KCdIrCl6 (P312) / r2SCAN+rVV10 / per-atom electron population of the occupied Cl(3p) states 5.5 / occupied Cl 3p band centre relative to the VBM -3.02 eV
bismuth tin telluride (Bi$_2$SnTe$_4$) (Cmcm, #63) / r2SCAN+rVV10 / per-atom electron population of the occupied Bi(6s) states 2.0 / occupied Bi 6s band centre relative to the VBM -10.75 eV / per-atom electron population of the occupied Bi(6p) states 2.6 / per-atom electron population of the occupied Sn(5s) states 1.9 / occupied Sn 5s band centre relative to the VBM -5.96 eV / per-atom electron population of the occupied Sn(5p) states 1.9
intermetallic LaYInGa (P4mm, #99) / r2SCAN / per-atom electron population of the occupied La(5d) states 2.2 / band center ε_5d − E$_F$ of occupied La states -1.85 eV / per-atom electron population of the occupied La(4f) states 0.2 / band center ε_4f − E$_F$ of occupied La states -1.02 eV / per-atom electron population of the occupied Y(4d) states 2.0 / band center ε_4d − E$_F$ of occupied Y states -2.12 eV
lanthanum rhodium phosphide (LaRh$_2$P$_2$) (P4/nmm, #129) / r2SCAN / per-atom electron population of the occupied P(3p) states 3.5 / band center ε_3p − E$_F$ of occupied P states -4.44 eV
hexahydroborite (Ca[B(OH)$_4$]$_2$·2H$_2$O) / r2SCAN+rVV10 / per-atom electron population of the occupied H(1s) states 0.4 / occupied H 1s band centre relative to the VBM -6.00 eV / per-atom electron population of the occupied B(2p) states 1.1 / occupied B 2p band centre relative to the VBM -5.08 eV / per-atom electron population of the occupied O(2p) states 5.0 / occupied O 2p band centre relative to the VBM -2.75 eV
intermetallic MgPdAuZn (Pmmm, #47) / r2SCAN / per-atom electron population of the occupied Pd(4d) states 9.6 / band center ε_4d − E$_F$ of occupied Pd states -3.18 eV / per-atom electron population of the occupied Au(5d) states 9.8 / band center ε_5d − E$_F$ of occupied Au states -5.29 eV / per-atom electron population of the occupied Zn(3d) states 10 / band center ε_3d − E$_F$ of occupied Zn states -7.64 eV
MoMn5Co6 (Immm) / r2SCAN / per-atom electron population of the occupied Mo(4d) states 5.4 / band center ε_4d − E$_F$ of occupied Mo states -3.34 eV / per-atom electron population of the occupied Mn(3d) states 5.7 / band center ε_3d − E$_F$ of occupied Mn states -2.19 eV / per-atom electron population of the occupied Co(3d) states 7.8 / band center ε_3d − E$_F$ of occupied Co states -2.03 eV
intermetallic La$_2$Mg$_4$RuCu (Amm2, #38) / r2SCAN / per-atom electron population of the occupied Cu(3d) states 9.8 / band center ε_3d − E$_F$ of occupied Cu states -3.18 eV
strontium manganese tin oxide (Sr$_2$Mn$_2$SnO$_8$) (C2/m, #12) / r2SCAN+U / per-atom electron population of the occupied Mn(3d) states 4.8 / occupied Mn 3d band centre relative to the VBM -3.74 eV / per-atom electron population of the occupied Sn(5s) states 0.6 / occupied Sn 5s band centre relative to the VBM -6.11 eV / per-atom electron population of the occupied Sn(5p) states 0.8 / occupied Sn 5p band centre relative to the VBM -3.79 eV
indium chromium fluoride (In$_3$CrF$_6$) (Fm$\bar{3}$m, #225) / r2SCAN+U / per-atom electron population of the occupied In(5s) states 1.8 / occupied In 5s band centre relative to the VBM -2.58 eV / per-atom electron population of the occupied In(5p) states 0.5 / occupied In 5p band centre relative to the VBM -4.67 eV / per-atom electron population of the occupied Cr(3d) states 3.9 / occupied Cr 3d band centre relative to the VBM -3.05 eV
RbGaH3 (Imm2) / r2SCAN / per-atom electron population of the occupied Rb(4p) states 6.0 / occupied Rb 4p band centre relative to the VBM -10.64 eV / per-atom electron population of the occupied Ga(4s) states 1.0 / occupied Ga 4s band centre relative to the VBM -6.21 eV / per-atom electron population of the occupied Ga(4p) states 2.2 / occupied Ga 4p band centre relative to the VBM -1.52 eV
intermetallic La$_6$PtGa$_2$ (P$\bar{6}$2m, #189) / r2SCAN / per-atom electron population of the occupied Ga(4s) states 1.2 / band center ε_4s − E$_F$ of occupied Ga states -5.76 eV / per-atom electron population of the occupied Ga(4p) states 2.2 / band center ε_4p − E$_F$ of occupied Ga states -1.19 eV
intermetallic Y$_4$Ru$_3$Ga (P4/mmm, #123) / r2SCAN / per-atom electron population of the occupied Y(4d) states 2.0 / band center ε_4d − E$_F$ of occupied Y states -2.00 eV / per-atom electron population of the occupied Ru(4d) states 7.5 / band center ε_4d − E$_F$ of occupied Ru states -1.65 eV / per-atom electron population of the occupied Ga(4s) states 1.2 / band center ε_4s − E$_F$ of occupied Ga states -6.54 eV
intermetallic La$_2$AgZn (Fm$\bar{3}$m, #225) / r2SCAN / per-atom electron population of the occupied La(5d) states 2.4 / band center ε_5d − E$_F$ of occupied La states -1.65 eV / per-atom electron population of the occupied La(4f) states 0.2 / band center ε_4f − E$_F$ of occupied La states -1.17 eV / per-atom electron population of the occupied Ag(4d) states 9.7 / band center ε_4d − E$_F$ of occupied Ag states -5.07 eV
intermetallic MgZr$_2$Rh$_4$Zn (R$\bar{3}$m, #166) / r2SCAN / per-atom electron population of the occupied Zr(4d) states 3.0 / band center ε_4d − E$_F$ of occupied Zr states -3.20 eV / per-atom electron population of the occupied Rh(4d) states 8.5 / band center ε_4d − E$_F$ of occupied Rh states -2.99 eV / per-atom electron population of the occupied Zn(3d) states 10 / band center ε_3d − E$_F$ of occupied Zn states -7.27 eV
intermetallic Y$_3$PtAu$_2$In$_3$ (P$\bar{6}$2m, #189) / r2SCAN / per-atom electron population of the occupied Y(4d) states 2.1 / band center ε_4d − E$_F$ of occupied Y states -2.43 eV / per-atom electron population of the occupied Pt(5d) states 9.0 / band center ε_5d − E$_F$ of occupied Pt states -3.47 eV / per-atom electron population of the occupied Au(5d) states 9.5 / band center ε_5d − E$_F$ of occupied Au states -5.12 eV
barium calcium zinc germanide (BaCaZn$_2$Ge$_2$) (P$\bar{3}$m1, #164) / r2SCAN / per-atom electron population of the occupied Ge(4p) states 4.3 / band center ε_4p − E$_F$ of occupied Ge states -2.15 eV
La5Ru2Bi (I4/mcm) / r2SCAN / per-atom electron population of the occupied La(5d) states 2.1 / band center ε_5d − E$_F$ of occupied La states -2.04 eV / per-atom electron population of the occupied La(4f) states 0.2 / band center ε_4f − E$_F$ of occupied La states -1.86 eV / per-atom electron population of the occupied Ru(4d) states 7.3 / band center ε_4d − E$_F$ of occupied Ru states -2.29 eV
barium cobalt ruthenium phosphide (BaCoRuP$_2$) (I$\bar{4}$m2, #119) / r2SCAN / per-atom electron population of the occupied P(3p) states 3.9 / band center ε_3p − E$_F$ of occupied P states -4.47 eV
intermetallic ZrNb$_2$Ga (Cmcm, #63) / r2SCAN / per-atom electron population of the occupied Ga(4p) states 2.4 / band center ε_4p − E$_F$ of occupied Ga states -2.09 eV
manganese scandium indium telluride (MnScInTe$_3$) (Pnma, #62) / r2SCAN+rVV10 / per-atom electron population of the occupied In(5p) states 1.1 / per-atom electron population of the occupied Te(5s) states 1.8 / occupied Te 5s band centre relative to the VBM -11.11 eV / per-atom electron population of the occupied Te(5p) states 4.6 / occupied Te 5p band centre relative to the VBM -2.63 eV
ZnGaON (Pca2$_1$, #29) / r2SCAN / per-atom electron population of the occupied O(2p) states 5.2 / occupied O 2p band centre relative to the VBM -3.56 eV / per-atom electron population of the occupied N(2p) states 4.4 / occupied N 2p band centre relative to the VBM -2.41 eV
ScCoRhGa (F-43m) / r2SCAN / per-atom electron population of the occupied Ga(4s) states 1.2 / band center ε_4s − E$_F$ of occupied Ga states -7.17 eV / per-atom electron population of the occupied Ga(4p) states 2.5 / band center ε_4p − E$_F$ of occupied Ga states -3.21 eV
murdochite-type Ni6MnO8 (Fm-3m) / r2SCAN+U / per-atom electron population of the occupied Ni(3d) states 8.2 / occupied Ni 3d band centre relative to the VBM -2.50 eV / per-atom electron population of the occupied Mn(3d) states 4.8 / occupied Mn 3d band centre relative to the VBM -3.94 eV / per-atom electron population of the occupied O(2p) states 5.2 / occupied O 2p band centre relative to the VBM -3.10 eV
calcium silver silicide (Ca$_2$AgSi) (R3m, #160) / r2SCAN+rVV10 / per-atom electron population of the occupied Ag(4d) states 9.8 / band center ε_4d − E$_F$ of occupied Ag states -5.60 eV / per-atom electron population of the occupied Si(3p) states 4.1 / band center ε_3p − E$_F$ of occupied Si states -2.17 eV
TlScGeSe$_3$ (P2$_1$/m, #11) / r2SCAN+rVV10 / per-atom electron population of the occupied Tl(6s) states 1.9 / occupied Tl 6s band centre relative to the VBM -5.10 eV / per-atom electron population of the occupied Tl(6p) states 0.9 / per-atom electron population of the occupied Sc(3d) states 1.6 / per-atom electron population of the occupied Ge(4s) states 1.6 / occupied Ge 4s band centre relative to the VBM -7.74 eV
lanthanum platinum indium silicide (La$_2$Pt$_4$InSi$_3$) (P$\bar{4}$m2, #115) / r2SCAN / per-atom electron population of the occupied La(5d) states 2.1 / band center ε_5d − E$_F$ of occupied La states -2.90 eV / per-atom electron population of the occupied La(4f) states 0.2 / band center ε_4f − E$_F$ of occupied La states -2.35 eV / per-atom electron population of the occupied Pt(5d) states 8.9 / band center ε_5d − E$_F$ of occupied Pt states -3.97 eV
intermetallic Ti$_3$Ga$_2$Al (Cmmm, #65) / r2SCAN / per-atom electron population of the occupied Ti(3d) states 3.0 / band center ε_3d − E$_F$ of occupied Ti states -1.45 eV / per-atom electron population of the occupied Ga(4s) states 1.1 / band center ε_4s − E$_F$ of occupied Ga states -6.98 eV / per-atom electron population of the occupied Ga(4p) states 2.5 / band center ε_4p − E$_F$ of occupied Ga states -3.14 eV
C5H16ClN2O4PPd (P-1) / r2SCAN+rVV10 / per-atom electron population of the occupied C(2p) states 3.0 / occupied C 2p band centre relative to the VBM -5.22 eV / per-atom electron population of the occupied P(3p) states 1.3 / occupied P 3p band centre relative to the VBM -6.34 eV / per-atom electron population of the occupied O(2p) states 5.0 / occupied O 2p band centre relative to the VBM -4.06 eV
LiNb3Cl8 (Cmce) / r2SCAN / per-atom electron population of the occupied Nb(4d) states 3.7 / occupied Nb 4d band centre relative to the VBM -3.31 eV / per-atom electron population of the occupied Cl(3p) states 5.4 / occupied Cl 3p band centre relative to the VBM -4.59 eV
Sn$_2$TeSe (R3m, #160) / r2SCAN+rVV10 / per-atom electron population of the occupied Sn(5s) states 1.9 / band center ε_5s − E$_F$ of occupied Sn states -6.62 eV / per-atom electron population of the occupied Sn(5p) states 1.9 / per-atom electron population of the occupied Te(5s) states 1.8 / band center ε_5s − E$_F$ of occupied Te states -11.64 eV / per-atom electron population of the occupied Te(5p) states 4.3
cesium americium chloride (CsAmCl$_3$) (P4/mbm, #127) / r2SCAN+rVV10 / per-atom electron population of the occupied Cl(3p) states 5.5 / occupied Cl 3p band centre relative to the VBM -5.43 eV